* NaTaNi2Sb2 (I-42d): HSE06 hybrid DFT calculated electronic band gap 0.67 eV
* BaPbF₄ (P4/nmm, No. 129): HSE06+D3 calculated electronic band gap 5.30 eV
* MgRuO₄ (I4₁md, No. 109): r2SCAN meta-GGA calculated electronic band gap 0.00 eV
* Na₃BiSnO₅ (C2/m, No. 12): DD-r²SCANH with spin-orbit coupling calculated electronic band gap 4.48 eV
* bismuth selenide bromide (Pnma, No. 62): an optimally tuned hybrid with spin-orbit coupling calculated electronic band gap 1.85 eV; vs experimental value: optical gap = 1.54 eV (light polarised E perpendicular to c)
* Na₃ScTiS₅ (Cm, No. 8): HSE06 hybrid DFT calculated electronic band gap 1.52 eV
* MgMn₃As₂ (P4/nmm, No. 129): r2SCAN meta-GGA calculated electronic band gap 0.00 eV
* dipotassium manganese tetrafluoride (I4/mmm, No. 139): HSE06 hybrid DFT calculated electronic band gap 4.82 eV
* Co2Ni7H (P-31m): r2SCAN meta-GGA calculated electronic band gap 0.00 eV
* cadmium sulphite (Pnma, No. 62): r2SCAN meta-GGA calculated electronic band gap 3.71 eV
* LiOsO₄ (C2/m, No. 12): HSE06 hybrid DFT calculated electronic band gap 1.47 eV
* NaBi₃O₄(IO₃)₂ (P1, No. 1): DFT (PBE) calculated electronic band gap 2.21 eV
* Cs₂HgSn (Cmcm, No. 63): HSE06 hybrid DFT calculated electronic band gap 0.54 eV
* BaBi₂Te₄ (I4̄2d, No. 122): r²SCAN+rVV10 calculated electronic band gap 0.46 eV
* lutetium orthotantalate (Pnna, No. 52): r²SCANh calculated electronic band gap 5.65 eV
* Cu₃HgS₈ (R3̄, No. 148): r²SCAN+rVV10 calculated electronic band gap 0.00 eV